First-principles data

Compound  Symmetry  System  Functional  Remark  Result  experimental value
FeMnMo2V4  Pmm2, no. 25  -  mBEEF  doubtful: it includes the strain energy of another functional's geometry  E_f -0.12 eV/atom  -
Sr5CaO6  C2/m  -  DD-RSH-CAM  -  calculated widest gap in the density of states around E_F 6.513 eV; calculated energy separation between the highest filled and lowest empty states 6.513 eV  -
Al2In3Sb5  R3m, no. 160  (11-20) face, 9.0 Å thick film  WC  doubtful: it includes the strain energy of another functional's geometry  E_surf 0.49 J/m²  -
α-Cu3V2O8  P-1  (001) surface, 18.2 Å film  r²SCAN  -  ionization potential 6.57 eV  -
Sn4Cu4AuPd3  I4mm, no. 107  -  r²SCAN  -  calculated energy gap 0.00 eV  -
Nb9Te4Se2  C2/m, no. 12  -  rev-vdW-DF2  -  average volume per atom 21.5 A^3/atom  -
IrNiGe2  Pmc21  (110) surface, 9.1 Å film  GGA-PBEsol  -  workfunction 4.61 eV  -
Yb3PbO  Pm-3m  Sc substituting for Yb, 16.7% Sc  revTPSS  -  DOS near E_F (about ±0.4 eV) 0.451 states/eV per atom  -
Si4GeSn3  P3m1, no. 156  In_Sn defect (site 1 of 3), 8.33% In substitution  r²SCAN  -  cell parameter a 4.157 Å; c 13.71 Å; average distance from the dopant site to its 4 nearest neighbors 2.562 Å; volume change per atom -0.115 %  -
Sn4NbS8Se2  P-3m1, no. 164  Bi_Sn defect (next to 3 S and 3 Se), 1 out of 16  SG4  doubtful: it includes the strain energy of another functional's geometry  energy of substitution 1.30 eV  -
AgAlTe2  I-42d  -  HSE06  -  calculated widest gap in the density of states around E_F 2.087 eV; calculated energy separation between the highest filled and lowest empty states 2.087 eV  band gap = 2.2 eV (chalcopyrite)
Y4SbBi3  P2/c, no. 13  Se_Bi defect (site 3 of 3), 1 out of 12  GGA-PBEsol  doubtful  DOS near E_F (about ±0.4 eV) 0.201 states/eV per atom  -